Computed values

* EtCp adsorbed on Rh(111): optB88-vdW//rev-vdW-DF2 (remark: the same calculation in rev-vdW-DF2 missed its lab check) formation energy w.r.t. CH4(g) + H2(g) 4.65 eV